Relaxed structures from a DFT study of these cases:
- Ti on Ga's site with added H near the interface of amorphous HfO2 on amorphous InGaZnO4
- Ti on Ga's site near the interface of amorphous HfO2 on amorphous InGaZnO4

They can include metastable forms and reference structures, such as a clean host or a free molecule. Learned potentials proposed many of the starting structures, and made any amorphous part.

A periodic cell (Ga19HHf40In20O160TiZn20, charge +2), relaxed in r2SCAN:
261
Lattice="11 0 0 0 11 0 0 0 26.3517" pbc="T T T"
O 7.869 1.051 0.066
O 6.04 8.406 0.118
In 1.714 9.323 0.228
O 4.378 5.702 0.436
O 5.177 0.094 0.475
Ga 0.871 4.343 0.706
O 3.425 8.273 0.668
In 9.537 2.158 0.875
O 10.384 5.606 0.87
Zn 5.226 2.031 0.99
O 0.196 7.966 1.132
O 7.625 9.783 1.543
Zn 6.948 7.492 1.597
O 7.169 5.431 1.672
In 4.838 9.569 1.824
In 1.886 1.05 1.889
In 9.687 9.543 1.857
O 0.739 10.297 1.861
O 0.744 2.841 1.969
O 1.827 5.358 2.012
Zn 7.255 0.603 2.074
O 3.651 2.175 2.203
Ga 8.992 5.516 2.188
In 3.62 6.605 2.171
O 8.75 7.444 2.325
O 6.58 2.424 2.394
Ga 0.643 6.781 2.491
O 9.216 3.679 2.604
O 9.228 0.899 2.663
O 5.325 7.741 2.805
O 3.206 10.465 2.838
Zn 2.946 3.794 2.911
Zn 6.16 4.23 2.856
O 1.993 7.82 3.156
O 5.842 10.857 3.421
O 4.509 4.897 3.511
O 10.439 5.935 3.643
Ga 1.63 9.624 3.556
Zn 4.248 0.972 3.702
In 0.09 3.856 3.75
Zn 8.141 2.485 3.816
O 10.282 9.288 3.934
O 1.212 0.628 4.086
In 9.064 7.593 4.514
In 10.174 0.379 4.563
O 1.969 3.962 4.613
O 7.59 5.973 4.601
In 5.739 7.12 4.761
Ga 6.809 10.347 4.868
O 7.224 8.611 5.039
O 6.825 3.236 5.093
O 3.65 6.762 5.058
O 10.166 2.659 5.158
O 8.165 0.618 5.255
O 3.76 1.758 5.411
O 2.042 9.441 5.431
In 3.619 4.73 5.594
In 2.013 0.641 6.049
Zn 5.478 2.138 6.049
Ga 7.23 4.79 5.963
Ga 2.961 8.021 6.139
O 5.962 0.076 6.375
O 5.574 5.506 6.462
O 9.895 7.528 6.465
O 10.942 10.762 6.488
Zn 0.34 8.827 6.709
O 4.697 8.486 6.776
Ga 10.661 3.089 6.871
Ga 7.762 0.978 7.067
O 0.085 4.784 7.448
O 1.787 7.497 7.443
O 1.03 1.965 7.541
O 8.324 4.948 7.458
Ga 4.802 10.176 7.482
Ga 9.78 6.118 7.584
O 9.243 2.181 7.729
O 6.516 2.256 7.718
O 3.175 4.347 7.674
O 3.062 10.753 7.724
Zn 5.478 6.994 7.769
Zn 1.724 5.693 8.141
O 8.434 10.66 8.173
In 10.431 0.449 8.407
Zn 2.207 2.756 8.799
O 7.026 7.399 8.847
In 7.92 3.409 8.933
O 0.533 9.585 8.876
Ga 4.44 4.423 9.149
O 5.585 10.452 9.117
Ga 2.325 9.891 9.201
O 4.513 6.278 9.31
O 10.195 6.744 9.344
In 7.463 9.305 9.34
Zn 5.643 1.407 9.413
O 4.074 2.617 9.492
O 3.64 8.755 9.86
O 6.218 4.387 9.962
O 2.183 5.524 10.086
Ga 10.823 8.395 10.116
O 7.318 1.845 10.298
O 10.324 0.921 10.402
Ga 3.11 7.087 10.523
O 2.614 0.026 10.646
O 9.046 3.962 10.62
In 6.351 6.451 10.598
O 1.525 2.741 10.686
O 9.183 9.109 10.683
Ga 9.635 5.698 10.776
O 1.362 7.987 11.086
Ti 4.51 10.107 11.085
O 6.322 9.147 11.232
In 8.582 0.6 11.392
O 5.088 0.784 11.447
In 3.382 1.976 11.506
Ga 1.664 4.407 11.53
Zn 0.85 0.528 11.571
O 8.2 6.484 11.615
Zn 6.816 3.213 11.713
O 10.989 5.201 11.908
O 4.6 6.81 11.89
H 6.788 9.688 11.95
O 3.504 4.045 11.974
In 9.877 3.238 12.494
O 0.186 9.904 12.546
In 8.735 8.439 12.714
O 4.124 9.493 12.727
O 8.022 2.111 12.89
Ga 4.473 5.243 12.876
O 7.833 10.429 12.921
O 6.193 4.507 13.044
Ga 1.08 8.321 12.97
O 10.872 1.551 13.102
O 2.662 1.059 13.274
O 2.044 6.696 13.445
O 10.444 7.45 13.417
Zn 5.42 8.181 13.404
O 1.237 3.895 13.502
Zn 7.739 5.777 13.692
O 7.169 7.624 13.757
O 9.402 4.615 13.982
Zn 10.452 10.775 14.019
Hf 0.273 5.679 14.143
Zn 3.218 10.371 14.208
Hf 1.48 2.152 14.474
Hf 7.411 0.961 14.61
O 4.283 5.529 14.69
O 1.856 8.885 14.707
O 5.661 2.256 15.034
O 4.689 8.257 15.226
Hf 2.992 7.14 15.275
O 9.015 10.909 15.281
Hf 5.666 4.227 15.405
O 0.719 0.345 15.51
O 7.345 5.187 15.609
O 8.411 2.352 15.718
O 6.106 10.83 15.713
O 2.91 2.657 15.83
O 1.667 5.629 15.82
O 0.066 2.821 15.853
O 10.219 6.004 15.899
O 3.371 10.752 16.08
Hf 9.185 4.269 16.186
Hf 4.552 1.279 16.532
Hf 10.002 1.186 16.558
Hf 5.821 9.032 16.749
Hf 1.278 9.732 16.747
O 7.502 8.055 16.905
O 2.377 7.865 17.111
O 10.789 8.251 17.125
O 5.385 4.261 17.32
Hf 0.59 6.404 17.45
Hf 1.789 3.371 17.487
O 10.887 4.322 17.639
O 5.056 7.39 17.837
O 10.483 10.61 17.771
O 8.294 4.643 17.932
O 5.867 1.466 18.032
Hf 9.026 8.752 18.136
Hf 6.738 6.116 18.158
O 9.332 1.988 18.277
O 3.481 2.285 18.255
O 2.24 10.255 18.352
O 2.112 5.155 18.549
O 5.112 9.905 18.503
O 7.966 10.414 18.533
O 1.034 1.965 18.605
Hf 3.541 8.496 19.012
Hf 5.224 3.21 19.163
O 8.1 7.198 19.2
Hf 9.824 3.781 19.3
O 10.575 6.129 19.301
Hf 9.671 0.413 19.63
Hf 6.315 0.241 19.747
Hf 2.561 0.843 19.68
O 5.827 5.294 19.685
O 1.658 7.773 19.672
O 9.981 8.978 19.948
O 6.848 2.501 20.165
O 4.562 1.27 20.359
Hf 1.377 5.774 20.378
O 8.616 4.777 20.517
O 0.52 0.175 20.593
O 4.267 7.588 20.637
O 3.005 9.925 20.601
O 9.695 2.198 20.741
O 0.42 4.032 20.7
O 4.164 3.825 20.785
O 8.113 0.16 20.909
Hf 9.249 6.677 20.916
Hf 0.787 9.129 21.034
O 2.268 2 21.368
O 5.984 9.921 21.434
Hf 4.667 5.717 21.59
Hf 7.533 3.541 21.742
O 0.154 7.024 21.736
Hf 0.377 2.234 21.866
O 7.91 7.827 21.857
O 2.545 5.933 21.982
Hf 4.123 2.332 22.319
O 6.508 5.205 22.275
Hf 4.179 9.227 22.251
Hf 7.896 9.777 22.392
O 2.077 8.688 22.59
O 10.073 9.553 22.558
O 4.027 0.224 22.835
O 8.951 5.629 22.845
O 6.157 2.419 22.875
O 5.08 7.385 23.081
O 8.716 2.886 23.25
O 4.146 4.287 23.204
O 0.605 0.812 23.442
Hf 1.531 6.964 23.45
O 0.408 3.398 23.507
Hf 7.245 6.722 23.556
O 8.509 0.115 24.01
O 7.245 8.759 24.116
O 3.258 2.119 24.293
Hf 9.69 4.415 24.337
Hf 10.394 10.418 24.366
O 3.955 9.265 24.504
O 6.115 0.301 24.57
Hf 7.311 1.983 24.572
O 0.091 6.02 24.585
O 2.948 6.34 24.703
Hf 4.119 0.24 24.867
O 5.886 5.842 24.879
O 0.608 8.627 24.88
Hf 1.197 2.065 24.991
Hf 3.996 4.344 25.171
O 8.488 6.347 25.25
Hf 4.576 7.421 25.304
O 8.237 3.598 25.604
O 5.565 3.067 25.728
Hf 7.264 10.019 25.793
O 10.791 0.804 25.915
O 10.742 3.345 25.911
Hf 10.154 7.272 25.854
O 9.295 9.249 25.907
O 2.258 3.688 26.008
O 2.375 0.385 26.114
Zn 6.845 4.817 26.223

A periodic cell (Ga19HHf40In20O160TiZn20, charge +2), relaxed in r2SCAN:
261
Lattice="11 0 0 0 11 0 0 0 26.3517" pbc="T T T"
O 7.867 1.069 0.069
O 6.031 8.443 0.097
In 1.695 9.366 0.231
O 4.393 5.709 0.418
O 5.171 0.128 0.474
O 3.415 8.313 0.639
Ga 0.873 4.359 0.711
In 9.541 2.171 0.865
O 10.392 5.628 0.878
Zn 5.2 2.053 0.962
O 0.196 7.985 1.149
O 7.636 9.79 1.536
O 7.182 5.467 1.62
Zn 6.959 7.524 1.55
In 4.841 9.595 1.808
In 1.89 1.079 1.903
In 9.691 9.532 1.873
O 0.742 10.316 1.893
O 0.744 2.862 1.984
O 1.836 5.386 2.01
Zn 7.242 0.612 2.062
In 3.595 6.656 2.086
O 3.651 2.227 2.221
Ga 8.994 5.538 2.196
O 8.736 7.455 2.346
O 6.543 2.445 2.375
Ga 0.648 6.805 2.516
O 9.222 3.707 2.589
O 9.194 0.958 2.696
Zn 6.116 4.258 2.7
O 5.309 7.749 2.747
O 3.223 10.504 2.838
Zn 2.975 3.861 2.923
O 2.013 7.839 3.174
O 5.859 10.859 3.418
O 4.568 4.993 3.527
Ga 1.684 9.649 3.586
Zn 4.277 1.006 3.7
Zn 8.13 2.502 3.74
O 10.448 5.95 3.656
In 0.085 3.865 3.767
O 10.221 9.289 3.959
O 1.204 0.613 4.109
O 7.634 5.877 4.54
In 9.02 7.588 4.536
In 10.156 0.374 4.583
O 1.983 4.012 4.603
In 5.721 6.91 4.604
Ga 6.785 10.264 4.869
O 6.924 3.106 5.136
O 7.1 8.499 5.053
O 10.199 2.645 5.179
O 3.682 6.767 5.19
O 8.169 0.475 5.303
O 3.743 1.803 5.403
O 2.091 9.456 5.47
In 3.598 4.71 5.665
Ga 7.283 4.704 5.918
Zn 5.475 2.121 6.032
In 1.99 0.67 6.068
Ga 2.945 8.017 6.239
O 5.907 0.045 6.335
O 5.609 5.399 6.398
O 9.838 7.54 6.488
O 10.938 10.754 6.523
Zn 0.306 8.822 6.721
Ga 10.633 3.09 6.906
Ga 7.761 0.976 7.06
O 4.535 8.461 7.173
O 8.32 4.923 7.439
O 0.051 4.789 7.462
O 1.688 7.457 7.452
Ga 4.775 10.243 7.494
O 1.007 1.972 7.584
Ga 9.745 6.13 7.614
O 6.49 2.228 7.708
O 9.207 2.18 7.738
O 3.152 4.326 7.729
Zn 5.596 6.861 7.68
O 3.05 10.869 7.766
Zn 1.689 5.655 8.166
O 8.384 10.672 8.219
In 10.384 0.449 8.441
O 7.132 7.308 8.737
Zn 2.225 2.666 8.86
In 7.85 3.445 8.932
H 4.027 8.352 8.949
O 0.545 9.623 8.931
O 5.555 10.472 9.141
Ga 2.303 10.03 9.241
Ga 4.318 4.476 9.298
O 4.49 6.349 9.28
In 7.458 9.228 9.314
Zn 5.625 1.419 9.377
O 10.233 6.722 9.367
O 4.074 2.603 9.566
O 3.558 8.671 9.755
O 6.152 4.446 10.02
O 2.293 5.329 10.122
Ga 10.843 8.386 10.134
O 7.257 1.897 10.286
O 10.258 0.946 10.43
O 9 3.967 10.616
In 6.312 6.577 10.585
Ga 3.034 6.98 10.641
O 9.191 9.089 10.648
O 2.752 10.969 10.714
O 1.562 2.575 10.773
Ga 9.626 5.688 10.799
O 1.393 7.924 11.084
O 6.243 8.833 11.068
Ti 4.739 10.033 11.138
In 8.465 0.598 11.353
Zn 0.836 0.627 11.58
O 5.254 0.682 11.59
In 3.503 1.865 11.575
Ga 1.673 4.253 11.612
O 8.177 6.471 11.611
Zn 6.798 3.287 11.709
O 0.003 5.129 11.884
O 4.5 6.741 11.901
O 3.537 3.936 12.04
In 9.809 3.216 12.498
O 0.289 9.955 12.527
In 8.627 8.442 12.637
O 4.091 9.414 12.707
O 7.96 2.129 12.878
Ga 4.461 5.199 12.91
Ga 1.063 8.34 12.983
O 8.104 10.483 13.022
O 6.192 4.517 13.106
O 10.846 1.576 13.15
O 2.695 1.035 13.316
O 10.413 7.452 13.327
O 2.026 6.704 13.443
Zn 5.434 8.202 13.398
O 1.255 3.892 13.531
Zn 7.739 5.786 13.705
O 7.15 7.617 13.783
Zn 10.322 10.763 13.943
O 9.395 4.622 13.976
Hf 0.261 5.69 14.117
Zn 3.214 10.324 14.197
Hf 1.476 2.117 14.486
Hf 7.442 0.965 14.626
O 4.265 5.512 14.718
O 1.836 8.867 14.729
O 5.679 2.263 15.057
O 4.68 8.255 15.225
Hf 2.986 7.132 15.278
Hf 5.68 4.232 15.413
O 9.013 10.909 15.374
O 0.703 0.334 15.5
O 7.351 5.212 15.64
O 8.45 2.375 15.702
O 6.106 10.832 15.697
O 2.917 2.645 15.832
O 1.656 5.63 15.815
O 0.109 2.83 15.883
O 10.218 6.024 15.877
O 3.376 10.735 16.07
Hf 9.192 4.288 16.192
Hf 4.547 1.274 16.522
Hf 10.03 1.195 16.572
Hf 5.814 9.042 16.735
Hf 1.275 9.74 16.736
O 7.5 8.078 16.904
O 2.376 7.863 17.116
O 10.785 8.264 17.122
O 5.393 4.286 17.332
Hf 0.589 6.418 17.438
Hf 1.784 3.381 17.469
O 10.882 4.347 17.635
O 5.055 7.402 17.836
O 10.494 10.622 17.802
O 8.301 4.651 17.942
O 5.864 1.478 18.025
Hf 6.738 6.127 18.144
Hf 9.025 8.774 18.129
O 9.333 2.007 18.284
O 3.478 2.295 18.251
O 2.246 10.268 18.344
O 2.112 5.166 18.539
O 5.115 9.919 18.494
O 1.031 1.982 18.602
O 7.971 10.434 18.55
Hf 3.543 8.51 18.998
Hf 5.22 3.223 19.151
O 8.106 7.208 19.184
Hf 9.828 3.805 19.3
O 10.585 6.139 19.302
Hf 9.664 0.442 19.632
Hf 6.315 0.258 19.738
Hf 2.558 0.859 19.666
O 5.834 5.313 19.687
O 1.664 7.787 19.672
O 9.977 8.949 19.959
O 6.847 2.517 20.155
O 4.561 1.287 20.354
Hf 1.387 5.783 20.367
O 8.629 4.803 20.528
O 0.511 0.189 20.596
O 4.272 7.609 20.63
O 3.001 9.942 20.596
O 9.692 2.224 20.746
O 0.431 4.044 20.703
O 4.161 3.845 20.774
O 8.11 0.187 20.918
Hf 9.26 6.715 20.897
Hf 0.793 9.14 21.022
O 2.268 2.01 21.364
O 5.984 9.939 21.428
Hf 4.678 5.735 21.572
Hf 7.536 3.555 21.725
O 0.164 7.038 21.735
O 7.903 7.847 21.844
Hf 0.38 2.247 21.861
O 2.554 5.952 21.974
Hf 4.179 9.25 22.233
Hf 4.124 2.35 22.305
O 6.517 5.222 22.27
Hf 7.897 9.795 22.385
O 2.075 8.708 22.588
O 10.067 9.568 22.561
O 4.029 0.249 22.826
O 6.161 2.434 22.869
O 8.966 5.663 22.852
O 5.081 7.411 23.07
O 8.719 2.905 23.238
O 4.152 4.304 23.191
O 0.608 0.828 23.448
Hf 1.536 6.979 23.435
O 0.415 3.412 23.506
Hf 7.262 6.741 23.54
O 8.511 0.133 24.018
O 7.255 8.776 24.111
O 3.259 2.141 24.289
Hf 9.706 4.428 24.32
Hf 10.399 10.43 24.36
O 3.959 9.29 24.484
O 6.117 0.317 24.567
Hf 7.313 2.001 24.56
O 0.104 6.034 24.587
O 2.956 6.357 24.696
Hf 4.122 0.26 24.854
O 5.892 5.87 24.856
O 0.613 8.646 24.885
Hf 1.203 2.082 24.994
Hf 3.997 4.359 25.154
O 8.492 6.371 25.257
Hf 4.583 7.449 25.261
O 8.254 3.606 25.593
O 5.572 3.089 25.71
Hf 7.282 10.038 25.78
O 10.798 0.816 25.924
O 10.751 3.362 25.913
Hf 10.166 7.282 25.855
O 9.304 9.261 25.908
O 2.264 3.707 26.014
O 2.382 0.414 26.124
Zn 6.883 4.855 26.168

A periodic cell (Ga19HHf40In20O160TiZn20, charge +2), relaxed in r2SCAN:
261
Lattice="11 0 0 0 11 0 0 0 26.3517" pbc="T T T"
O 7.813 1.035 0.06
O 6.002 8.395 0.114
In 1.688 9.315 0.218
O 4.339 5.703 0.439
O 5.14 0.08 0.457
Ga 0.841 4.339 0.719
O 3.395 8.265 0.671
In 9.473 2.176 0.87
O 10.348 5.6 0.893
Zn 5.196 2.014 0.987
O 0.189 7.963 1.115
O 7.593 9.766 1.541
Zn 6.96 7.533 1.605
O 7.157 5.453 1.689
In 4.806 9.562 1.816
O 0.722 10.296 1.845
In 1.861 1.042 1.892
In 9.672 9.572 1.85
O 0.741 2.848 1.989
O 1.813 5.361 2
Zn 7.231 0.591 2.059
O 3.633 2.156 2.197
Ga 8.968 5.521 2.248
In 3.607 6.603 2.2
O 8.771 7.467 2.309
O 6.584 2.425 2.351
Ga 0.628 6.776 2.471
O 9.225 0.869 2.627
O 9.202 3.673 2.643
Zn 6.141 4.219 2.824
O 5.328 7.747 2.792
O 3.183 10.442 2.841
Zn 2.915 3.776 2.894
O 1.967 7.818 3.15
O 5.827 10.859 3.4
O 4.489 4.881 3.466
Ga 1.597 9.609 3.573
Zn 4.216 0.945 3.7
O 10.442 5.94 3.651
Zn 8.108 2.459 3.804
In 0.091 3.861 3.779
O 10.321 9.306 3.925
O 1.226 0.607 4.088
O 7.671 5.986 4.528
In 9.116 7.617 4.513
In 10.188 0.4 4.56
O 1.982 3.985 4.609
In 5.784 7.157 4.739
Ga 6.83 10.37 4.828
O 3.669 6.797 4.994
O 7.274 8.641 5.01
O 6.796 3.243 5.06
O 8.169 0.666 5.206
O 10.219 2.625 5.184
O 3.746 1.737 5.396
In 3.667 4.765 5.542
O 2.034 9.404 5.464
Ga 7.282 4.801 5.879
Zn 5.444 2.159 6.049
In 2.023 0.634 6.064
Ga 2.998 7.996 6.156
O 5.992 0.089 6.334
O 5.651 5.58 6.324
O 9.945 7.538 6.468
O 10.959 10.774 6.48
Zn 0.4 8.827 6.718
O 4.75 8.463 6.754
Ga 10.67 3.054 6.91
Ga 7.764 1.001 7.035
O 0.096 4.769 7.388
O 8.356 4.902 7.388
O 1.881 7.442 7.508
Ga 4.891 10.147 7.456
O 1.032 1.931 7.614
O 3.335 4.446 7.592
Ga 9.786 6.099 7.551
O 6.488 2.246 7.703
O 9.217 2.182 7.742
Zn 5.557 6.94 7.71
O 3.162 10.751 7.694
Zn 1.769 5.56 8.012
O 8.462 10.646 8.08
In 10.42 0.42 8.411
O 7.217 7.267 8.647
O 0.612 9.566 8.82
In 7.841 3.452 8.903
Zn 2.11 2.252 9.132
O 5.734 10.393 9.067
In 7.615 9.178 9.184
Ga 2.383 10.013 9.207
Ga 4.253 4.494 9.263
O 4.558 6.43 9.306
O 10.277 6.666 9.3
Zn 5.561 1.383 9.369
O 4.014 2.62 9.572
O 6.142 4.478 9.982
O 2.396 5.351 10.035
Ga 10.92 8.32 10.011
O 3.624 8.905 10.022
O 2.266 0.433 10.32
O 7.175 1.95 10.297
Ga 3.057 7.106 10.346
O 10.153 0.966 10.383
In 6.432 6.56 10.51
O 9.035 3.949 10.589
O 9.309 9.053 10.557
Ga 9.69 5.661 10.748
O 1.456 2.719 10.933
O 1.4 7.859 11.034
O 6.492 8.747 11.011
Ti 4.972 9.794 11.094
In 8.379 0.639 11.323
O 5.11 0.571 11.36
Zn 0.704 0.606 11.499
In 3.453 1.845 11.588
Ga 1.756 4.394 11.597
O 8.257 6.446 11.577
Zn 6.836 3.346 11.695
O 0.055 5.185 11.879
O 4.418 6.823 11.881
O 3.605 3.984 12.011
In 9.92 3.214 12.44
H 4.415 7.675 12.417
In 8.766 8.455 12.544
O 0.375 9.937 12.533
O 4.437 9.312 12.8
O 8.041 2.15 12.869
Ga 4.47 5.251 12.927
Ga 1.138 8.316 12.96
O 8.091 10.471 12.957
O 10.954 1.576 13.146
O 6.208 4.567 13.072
O 2.864 0.995 13.404
O 10.498 7.468 13.357
O 1.346 3.953 13.528
O 2.089 6.74 13.507
Zn 7.796 5.82 13.654
O 7.327 7.658 13.734
O 9.442 4.611 13.941
Zn 6.035 8.96 14.005
Zn 10.58 10.76 14.014
Hf 0.291 5.689 14.131
Zn 3.376 10.278 14.273
Hf 1.554 2.161 14.423
Hf 7.62 0.936 14.6
O 4.279 5.495 14.731
O 1.926 8.927 14.783
O 5.81 2.188 15.111
O 9.258 0.006 15.338
O 4.709 8.22 15.33
O 6.509 10.413 15.316
Hf 5.716 4.203 15.367
Hf 3.021 7.13 15.351
O 0.893 0.358 15.587
O 7.346 5.226 15.577
O 8.569 2.39 15.748
O 2.961 2.745 15.809
O 0.234 2.885 15.826
O 1.658 5.6 15.865
O 10.217 6.033 15.859
O 3.985 10.714 16.1
Hf 9.146 4.328 16.166
Hf 4.498 1.508 16.585
Hf 10.192 1.293 16.659
Hf 1.107 9.656 16.782
Hf 5.684 9.177 16.853
O 7.341 8.058 17
O 2.248 7.837 17.147
O 10.648 8.223 17.155
O 5.36 4.199 17.275
Hf 1.745 3.438 17.41
Hf 0.521 6.399 17.459
O 10.797 4.316 17.635
O 10.416 10.594 17.813
O 8.226 4.699 17.914
O 4.919 7.437 17.866
O 5.81 1.442 18.043
Hf 6.663 6.188 18.14
Hf 8.902 8.762 18.166
O 2.251 10.275 18.228
O 0.97 1.88 18.344
O 9.273 1.985 18.324
O 3.409 2.381 18.285
O 2.022 5.186 18.563
O 7.851 10.425 18.571
O 5.045 9.887 18.68
Hf 3.438 8.493 19.038
Hf 5.173 3.261 19.192
O 8.008 7.206 19.241
Hf 9.715 3.807 19.304
O 10.485 6.122 19.312
Hf 2.468 0.842 19.637
Hf 9.549 0.421 19.653
O 5.714 5.332 19.651
O 1.548 7.796 19.694
Hf 6.215 0.242 19.818
O 9.877 8.98 19.972
O 6.777 2.529 20.183
O 4.473 1.286 20.357
Hf 1.286 5.781 20.391
O 0.436 0.208 20.544
O 8.514 4.792 20.52
O 2.869 9.959 20.591
O 0.351 4.012 20.659
O 4.162 7.614 20.68
O 9.594 2.221 20.781
O 4.098 3.846 20.797
Hf 9.173 6.679 20.932
O 8.02 0.177 20.957
Hf 0.685 9.154 21.063
O 2.183 2.017 21.314
O 5.909 9.923 21.494
Hf 4.587 5.731 21.604
Hf 7.476 3.542 21.775
O 0.071 7.017 21.756
Hf 0.301 2.236 21.867
O 7.846 7.827 21.882
O 2.462 5.929 21.99
Hf 4.04 2.337 22.312
O 6.433 5.212 22.265
Hf 4.084 9.225 22.265
Hf 7.823 9.776 22.425
O 1.999 8.689 22.593
O 10.029 9.566 22.554
O 3.938 0.226 22.827
O 6.074 2.421 22.872
O 8.874 5.599 22.855
O 5.016 7.388 23.097
O 4.074 4.296 23.21
O 8.624 2.885 23.307
O 0.551 0.813 23.432
O 0.332 3.401 23.504
Hf 1.461 6.964 23.468
Hf 7.181 6.711 23.562
O 8.457 0.085 24.028
O 7.196 8.736 24.135
O 3.19 2.118 24.276
Hf 9.626 4.411 24.371
Hf 10.344 10.416 24.378
O 6.062 0.283 24.546
O 3.886 9.266 24.506
Hf 7.21 1.997 24.606
O 0.022 6.018 24.597
O 2.888 6.346 24.712
Hf 4.064 0.244 24.857
O 5.827 5.819 24.877
O 0.553 8.618 24.881
Hf 1.145 2.065 24.988
Hf 3.958 4.345 25.179
O 8.43 6.317 25.267
Hf 4.523 7.418 25.318
O 5.512 3.029 25.701
O 8.193 3.582 25.671
Hf 7.216 10.014 25.792
O 10.736 0.808 25.907
O 10.706 3.346 25.923
Hf 10.1 7.266 25.881
O 9.252 9.24 25.913
O 2.217 3.683 26.004
O 2.329 0.39 26.105
Zn 6.853 4.885 26.23
